Within HSE06-D3(BJ)//r2SCAN+rVV10, (cyclopentadienyl)indium adsorbed on a full inhibitor layer of (dimethylamino)trimethylsilane (bound by SiMe3(NMe2) + H* → SiC3H9* + C2H7N; 2.5 per nm²) on amorphous HfO2 with 6.7 OH/nm² (1.19 nm² cell) (remark: not checked against measurements; one patch of a glass that a learned potential made) is found to have a molecular adsorption energy (negative if bound) of -0.75 eV.